## C2/m BiSe₂(100)/R3̄m Ba₃Nb₂O₈(011̄2) junction
r²SCAN+rVV10 with HSE06 band edges results
valence band offset E_v(film) − E_v(substrate): 2.18 eV
conduction band offset E_c(film) − E_c(substrate): -3.31 eV

## F4̄3m InP(100)/I4̄2d ZnSnP₂(100) junction, coincidence cell 3
r²SCAN+rVV10 results
remark: not checked against measurements
valence band offset E_v(film) − E_v(substrate): -0.16 eV
conduction band offset E_c(film) − E_c(substrate): -0.40 eV

## 6H SiC(0001)B on I41/amd GdVO4(110)
r²SCAN+rVV10 with HSE06 band edges results
remark: 4f levels left out
valence band offset E_v(film) − E_v(substrate): 3.12 eV
conduction band offset E_c(film) − E_c(substrate): 1.57 eV

## R3̄m Bi₂Te₃(0001)/C2/c YNbO₄(010) junction
r²SCAN+rVV10 with HSE06 band edges results
valence band offset E_v(film) − E_v(substrate): 3.03 eV
conduction band offset E_c(film) − E_c(substrate): -2.07 eV